Calculations on RbLi2CrO4 in I-42m (spins alternating (001) planes) with r²SCAN yield a total magnetic moment per atom of 0.00 μB per atom.
With PBEsol+SOC, we obtain for MgCo2 in Fd-3m (spins parallel) a total magnetic moment per atom of 0.92 μB per atom.